Calculated properties

formula	symmetry	method	magnetic moment [μB/atom]
BaAuGa	P63/mmc	LDA	0.00
SrLaCu4	Immm	r²SCAN	0.00
VO(AsO4)	P21/c	r²SCAN	0.00
ZnGa2Se4	#111	r²SCAN	0.00